Task: estimate the HSE06 result for strontium magnesium phosphide (Sr2MgP2) (No. 36).
Answer: calculated direct band gap 2.21 eV

Q: What does r2SCAN give for the Co-Pd compound Co5Pd3 (No. 123) (remark: the magnetic order is undecided)?
A: The magnetic moment is 1.3 μ_B/atom.

Task: estimate the r2SCAN result for the Fe-Ru-Al compound FeRuAl2 (No. 123).
Answer: magnetic moment 0.0 μ_B/atom

Q: What does r2SCAN give for SiI3 (No. 148)?
A: The ρ is 3.75 g/cm³, the ΔE vs. competing phases is -20 meV per atom and the cohesive energy is 2.53 eV/atom.